Simulation summary

formula	space group	system	method	result
Al4P2AsSb	R3m, no. 160	germanium at the antimony position (Ge(Sb)), substitution level 1/4	DFT (PBE)	substitution energy E_sub 0.17 eV
PtTe	R-3m, no. 166	-	DFT (PBEsol)	ΔH_f -0.35 eV/atom